First-principles data

LuAgF4 (P4/mmm) by DFT-LDA → effective mass of electrons 0.50 m₀
Al5Sb3As2 (Cm, no. 8) by DFT-LDA (remark: doubtful) → effective mass of electrons 0.39 m₀
RbLiCl2 (P4/nmm, no. 129) by r2SCAN+D3(BJ) → effective mass of electrons 0.43 m₀
CdHgZn2S4 (R3m, no. 160) by GGA-PBEsol → effective mass of electrons 0.10 m₀
SnPbSe4O12 (P-1, no. 2) by PBEsol+D3(BJ) (remark: doubtful) → effective mass of electrons 2.11 m₀
PbMg3SSe3 (Pmm2, no. 25) by DFT-LDA → effective mass of electrons 0.48 m₀
Pb3MoO6 (R-3, no. 148) by GGA-PBEsol → effective mass of electrons 0.47 m₀
ZrS2Br2 (C2/m) by DFT-LDA (remark: doubtful) → effective mass of electrons 2.39 m₀
AlAsO4 (Cmmm) by mBJ → effective mass of electrons 0.37 m₀
CsKCdO2 (C2/m, no. 12) by N12 → effective mass of electrons 0.40 m₀
ScGaAlN3 (I4mm, no. 107) by r2SCAN meta-GGA (remark: doubtful) → effective mass of electrons 0.31 m₀
MgZn3Se2STe (Pm, no. 6) by DFT-LDA → effective mass of electrons 0.14 m₀